amorphous In-Zn oxide (In:Zn = 5:1), O atom (bonded to 3 In; 1.67 Å from the defect) at interstitial H (charge -1; as a hydroxyl; nearest metals In at 2.4 Å, In at 2.6 Å, In at 2.6 Å, In at 2.9 Å and In at 3.0 Å) by r2SCAN (remark: such values missed their lab check; a learned potential made the glass; it may ionize in a larger cell; metals trap two of the electrons, and in HSE06 such forms are almost never as stable as charge +1; includes a lasting rearrangement of the glass) -> C_Q(¹⁷O) -2.34 MHz, EFG asymmetry parameter η 0.67
reaction chd* → cyclo[CH2CHCHCHCHCH]* + H* on Ir(111) precovered with 11.6 F per nm², 1.03 nm² cell, chd: 1,3-cyclohexadiene by rev-vdW-DF2 (remark: this method missed its lab check on clean surfaces' barriers) -> forward barrier Ea,fwd, referenced to the adsorbed reactant 0.37 eV, ΔΔE_TS (covered − clean, each vs. gas phase) -0.62 eV
SiN(CH3)2 adsorbed on the Ni/Si-terminated NiSi(111) surface by r2SCAN+rVV10//rev-vdW-DF2 (remark: the same calculation in rev-vdW-DF2 missed its lab check) -> E_f (vs. CH4(g), NH3(g), SiH4(g), H2(g)) 0.24 eV
free pair of neutral silicon and tungsten atoms, lowest state found, referenced to the free atoms by scalar-relativistic MP2 (remark: not checked against measurements; lacks spin-orbit coupling, which matters here; less sure, as one determinant describes the pair poorly) -> interatomic potential at 1.2 Å 47.21 eV
otherwise adsorbate-free Si(001)-(2×1), reaction Cl* + H* → HCl(g) (recombinative desorption) at facing atoms of two dimer rows (Ge-Cl and Ge-H), 2.36 nm² slab cell by r2SCAN+rVV10 -> ZPVE correction to the activation barrier -0.12 eV
low-density a-InGaZnO4 (ρ = 4.75 g/cm³), O atom (bonded to 1 In, 2 Ga and 1 Zn at 1.88 to 2.27 Å), quenched sample no. 5, free of defects by r2SCAN (remark: such values missed their lab check; a learned potential made the glass) -> C_Q(¹⁷O) -3.11 MHz, EFG asymmetry parameter η 0.47
rhombohedral InGaZnO4 (R3m) with Nb substituting for 11.1% of the In (1.4×10²¹ dopants per cm³), layered Ga/Zn ordering, periodically repeated neutral impurities of Cs symmetry, r2SCAN lattice of the pure host crystal, spin-orbit coupling not included by TASK on r2SCAN geometries (remark: not checked against measurements; another form is close in energy, and other methods may prefer it; dopant states pin the Fermi level, so the carrier count is an estimate) -> doping-induced shift of the lowest majority-spin CBM sublevel -0.052 eV, majority-spin spectral weight of the lowest CBM sublevel 74 %, ΔE on doping (2nd-lowest sublevel of the split CB edge, majority spin) 0.288 eV, spectral weight of the second-lowest level into which the conduction band edge splits (majority spin) 24 %
bare Mo(110) slab, full inhibitor layer of methoxytrimethylsilane (bound by SiMe3(OMe) → SiC4H11O* + ½ H2), 1.54 nm² slab cell, inhibitor loading 2.6 molecules/nm² by optB88-vdW//r2SCAN+rVV10 (remark: r2SCAN+rVV10 missed its lab check on layers' densities and losses) -> mean reaction energy, ΔE_rxn, per molecule -1.14 eV, reaction energy of re-inserting the least stable molecule into the layer -1.10 eV